Compound & Symmetry & System & Theory & Remark & Result \\
\hline
TiRh2Al3 & P4/mmm & - & PET-OMAD-S (machine-learned potential) & - & incompressibility 151 GPa \\
MgInCl3 & Pm-3m & neutral Mg-on-In antisite, 40-atom cell & DFT (LDA) & doubtful: the cell's symmetry or starting geometry may have kept it from a lower structure & total spin moment m_s of the cell 1 μ_B; largest local spin magnetic moment μ_spin 0.888 μ_B \\
tetragonal Y3Co2Zn(110) surface & P4/mmm, #123 & thickness t = 4.7 Å & DFT (PBEsol) & - & net magnetization 0.12 μB per atom \\
trigonal ordered GaSe0.375S0.625 & P3m1, #156 & neutral Se-site vacancy (site 2 of 3), 48-atom supercell, referenced to the pure elements & r2SCAN+D3(BJ) & - & ΔE_f 2.81 eV \\
cubic Fr2TlAlF6 & Fm-3m, #225 & - & DD-r2SCANH & - & calculated largest eigenvalue gap in the neighborhood of the Fermi level 8.758 eV; calculated E_gap (HOMO-LUMO) 8.758 eV \\
orthorhombic TiNbMo6 & Amm2, #38 & neutral Mo-site vacancy (site 4 of 4), 32 atoms/cell & r2SCAN+SOC & - & DOS near E_F (about ±0.4 eV) 0.703 states/eV per atom \\
trigonal Cs2SiH6(11-20) surface & P-3m1, #164 & thickness t = 11.5 Å & DFT (PBEsol) & - & EA 1.92 eV \\
tetragonal Ti3Cu2Al & P4/mmm, #123 & neutral Ti-on-Al antisite defect, 24-atom supercell, referenced to the pure elements & AM05 & doubtful: it includes the strain energy of another functional's geometry & ΔE_f 0.89 eV \\